Q: What does r²SCAN give for TiRhGe (Ima2)?
A: The magnetisation is 0.14 T and the spin polarisation at Fermi level is 4 %.

Task: estimate the r²SCAN result for Pd8Zn2Al (C2/m).
Answer: interband ε2 (0.5 eV) 62, interband ε2 (0.75 eV) 47, interband ε2 (1 eV) 43, interband ε2 (1.25 eV) 34, interband ε2 (1.5 eV) 27 and interband ε2 (2 eV) 20